{"formula": "monoclinic Sr2AuN (strontium gold nitride)", "sg": "P21/m, monoclinic", "case": "(010) face, film thickness 7.8 Å", "xc": "DFT-PBEsol", "ionization potential [eV]": 2.87}
{"formula": "monoclinic TeO3", "sg": "C2/m, monoclinic", "case": "two-dimensional (2D) nanosheet, 1L", "xc": "TASK", "ionization potential [eV]": 9.75}
{"formula": "monoclinic InGaSe3 (indium gallium selenide)", "sg": "P21/m, monoclinic", "case": "two-dimensional (2D) nanosheet, 1L", "xc": "DFT (LDA)", "remark": "doubtful", "ionization potential [eV]": 5.98}
{"formula": "SrSn2Te3", "sg": "P-3m1", "case": "(11-20) surface, 4.5 Å film", "xc": "HISS", "ionization potential [eV]": 5.22}